First-principles data

A free-standing (0001) nanofilm (thickness 0.4 nm) of hexagonal cobalt metal (P63/mmc) (conduction along [11-20] at 300 K, 2 atomic planes thick) was studied in DFT-PBEsol (remark: not checked against measurements), where its width-normalised ballistic conductance for a chemical potential shift of -0.2 eV equals 7.32 G₀/nm, its width-normalised ballistic conductance for a chemical potential shift of -0.1 eV equals 7.10 G₀/nm, its width-normalised ballistic conductance for a chemical potential shift of +0.1 eV equals 6.49 G₀/nm and its width-normalised ballistic conductance for a chemical potential shift of +0.2 eV equals 6.25 G₀/nm.
The reaction O-H* + MoOCl4 → O-MoOCl3* + HCl at a full inhibitor layer of butylphosphonic acid (bound by BuPO3H2 + OH* → PC4H10O3* + H2O; 3.4 per nm²) on amorphous SiO2 with 4.1 OH/nm² (1.45 nm² supercell, gas pressure 10 Pa) was studied in transition-state theory on r²SCAN+rVV10 (remark: not checked against measurements; from a constrained structure, not a true saddle; one patch of a glass that a learned potential made; the slab has a lower form; the true top may be higher; with estimated vibrations), where its base-10 logarithm of the per-site net rate in s⁻¹ at 250 °C, assuming no competing reactions equals -21.9, its base-10 logarithm of the per-site net rate in s⁻¹ at 400 °C, assuming no competing reactions equals -17.3 and its base-10 logarithm of the per-site net rate in s⁻¹ at 550 °C, assuming no competing reactions equals -14.3.
The etch step (*Si)2(*SiH)SiF + HF(g) + H2O(g) → (*Si)2SiF2 + *SiH2 + H2O(g) (HF breaking the Si-Si dimer bond, with H2O as the proton's relay; doped with As; As in place of a subsurface Si, two bonds from the site) on Si(100)(2×1) with two H atoms per dimer (one on each Si) (computational cell spanning 1.18 nm² in the surface plane) was studied in HSE06-D3(BJ)//r²SCAN+rVV10 (remark: not checked against measurements; a state is metallic, and so sensitive to the k-mesh; its electronic state is in doubt), where its E(slab with both reactants co-adsorbed) − E(slab) − ΣE(isolated molecules) equals -0.74 eV.
Within CCSD(T)//ωB97X-D3(BJ), H⁺ fragment ion production via e⁻ + SnH2(CO) → SnH(CO) + H⁺ + 2e⁻ in the gas phase (remark: not checked against measurements) is found to have a thermodynamic energy threshold E_thr at 0 K of 16.19 eV.
the short-circuited Pt/o-Hf0.5Zr0.5O2/Pt heterostructure (polar Pca2_1 phase, all layers (111)-oriented) (6 cation planes thick, ordered alloy, fcc Pt strained to fit the film, abrupt single-domain model, polarization counted from cubic fluorite, polarized from bottom to top, with one O vacancy just under cation plane 2 from the bottom (by its place in the cubic fluorite), on a site that is threefold in the bulk, one per 45 Å², neutral cell) was studied in LDA on r²SCAN+rVV10 geometries (remark: not checked against measurements; an electrode reconstructed; the defect is spread over several sites), where its vacancy formation energy E_f (O2 reference at 0 K, no correction) equals 3.93 eV.
An O interstitial (O_i) in cubic wolfram (Im-3m) was studied in RPBE + defect scattering theory (remark: spin-orbit coupling would change it), where its residual resistivity per atomic percent in the dilute limit equals 6.85 μΩ cm per at.%.
wurtzite GaN with B on 4.17% of the cation sites ((0001) film at -1% biaxial strain, one quasi-random Ga46B2N48 cell, lowest unconstrained path found for polarization reversal in 48 formula units) was studied in HSE06 on r²SCAN+rVV10 geometries, where its calculated band gap Eg (at the transition state) equals 3.40 eV.
An In atom (bonded to 5 O; 2.12 Å from the defect) at an O vacancy (charge +2; the missing O was bonded to 2 In and 1 Zn; nearest metals In at 2.0 Å, In at 2.1 Å, Zn at 2.3 Å, Ga at 3.1 Å and Zn at 3.2 Å) in low-density amorphous InGaZnO4 (5.24 g/cm³) was studied in LAK on r²SCAN geometries (remark: such values missed their lab check, which had only other elements; a learned potential made the glass; includes a lasting rearrangement of the glass), where its C_Q(¹¹⁵In) equals 240 MHz.